Calculated properties

Calculations on the (Ti_Si + Hᵢ) complex in beta-trisilicon tetranitride (charge +1, C1 symmetry, atom: the defect's H, with 1 N and 1 Ti as neighbours) with r2SCAN yield a ∠N–H–Ti of 62 deg, a H···A distance (A = nearest acceptor faced by N–H, here N) of 1.64 Å, a nitrogen–nitrogen distance from the donor to the closest acceptor that its N–H bond points towards of 2.71 Å and a N–H···N bond angle for the closest acceptor that N–H points towards of 176 deg.